DFT results

At the HSE06@PBE level, GeSb2SeTe3 [Cm] (-2% biaxial strain in the (010) plane) (remark: doubtful: the gap is so narrow that the bands may be crossed or inverted) shows a calculated band gap of 0.1 eV.

At the DFT (PBEsol) level, K5AgSe3 [P-62m] (+0.75% biaxial strain in the (0001) plane) shows a calculated smallest direct gap of 1.085 eV.